Computed values

monoclinic zirconium dioxide in P2$_1$/c, Cl$_\text{O}$-O$_\text{i}$ pair, charge -2, spin 1/2, on the O site with 3 Zr at a mean 2.09 Å, about C1 symmetry, nucleus: Cl with 4 Zr at 2.46 to 2.79 Å and 6 O at 2.52 to 2.81 Å, part of the defect, 2.48 Å from the atom with the most spin
functional: hybrid DFT (HSE06)
quadrupole coupling eQVzz/h of ³⁵Cl: 11.4 MHz
field-gradient asymmetry η: 0.69
net spin on the atom (in its Voronoi cell): 0.015 electrons
net s spin on the atom (in its PAW sphere): -0.001 electrons
net p spin on the atom (in its PAW sphere): -0.005 electrons
net d spin on the atom (in its PAW sphere): 0.005 electrons